Simulation summary

Crystal & Symmetry & Method & Mean electron effective mass [electron masses] \\
\hline
BaGa2O4 & Ama2 & DFT (r2SCAN) & 0.40 \\
monoclinic KMgMnCl5 & C2/c, no. 15 & r2SCAN+U+rVV10 & 3.80 \\
K2CdCr2O8·2H2O & P-1 & DFT (r2SCAN) & 4.80 \\
monoclinic (NH4)2MgF4 & P2_1/c, no. 14 & r2SCAN+rVV10 & 0.56 \\
triclinic C18H14ClN3 & P-1, no. 2 & r2SCAN+rVV10 & 26.00 \\
CsScUS5 & Cmcm & r2SCAN+rVV10 & 13.00 \\
cubic Na3PaF8 & Pm-3m, no. 221 & DFT (r2SCAN) & 43.00 \\
tetragonal BaAgAs & I4_1md, no. 109 & r2SCAN+rVV10 & 0.08 \\
trigonal YbI2 & P-3m1, no. 164 & r2SCAN+rVV10 & 0.55 \\
trigonal AcAgCr2O8 & P-3m1, no. 164 & DFT (r2SCAN) & 5.30 \\
monoclinic Mn2AsPO7 & Cm, no. 8 & r2SCAN+U & 0.49 \\
monoclinic PaMo5O16 & P2, no. 3 & r2SCAN+U & 2.70 \\
Y(SeO3)F & P-1 & DFT (r2SCAN) & 1.90 \\
monoclinic Li4ZrTiO6 & C2, no. 5 & DFT (r2SCAN) & 2.20 \\
triclinic C16H12F3NO2 & P-1, no. 2 & r2SCAN+rVV10 & 17.00 \\
rhombohedral AgInS2 & R-3m, no. 166 & DFT (r2SCAN) & 0.36 \\
monoclinic Ba3Co2RuO9 & Cm, no. 8 & r2SCAN+U & 33.00 \\
monoclinic Rb3Co2PaO6 & C2/m, no. 12 & r2SCAN+U & 8.50 \\
orthorhombic SrPtP2O7 & Imma, no. 74 & DFT (r2SCAN) & 4.60 \\
orthorhombic BiP3O9 & C222_1, no. 20 & DFT (r2SCAN) & 1.30 \\
monoclinic N2S3O2 & C2/c, no. 15 & r2SCAN+rVV10 & 4.10 \\
hexagonal CaSe & P6_3/mmc, no. 194 & r2SCAN+rVV10 & 0.49 \\
ZrTaN3 & Pnma & DFT (r2SCAN) & 0.95 \\
Ba2LuCu3O6 & P4/mmm & DFT (r2SCAN) & 1.00 \\
tetragonal Tl4V3F10 & I4/mmm, no. 139 & r2SCAN+U & 0.80 \\
monoclinic SrGeMoO5 & C2/c, no. 15 & r2SCAN+U & 2.40 \\
Sr2Ru7O18 & P-1 & hybrid DFT (HSE06) & 4.50 \\
orthorhombic La3NbO7 & Pnma, no. 62 & DFT (r2SCAN) & 2.00 \\
Na2InUBr8 & P2/m & r2SCAN+U & 0.67 \\
Ra2PBr & R-3m & r2SCAN+rVV10 & 0.48 \\
Li2SiAs2 & Ibam & DFT (r2SCAN) & 0.40 \\
Ag2In2TeSe3 & C2 & r2SCAN+rVV10 & 0.07 \\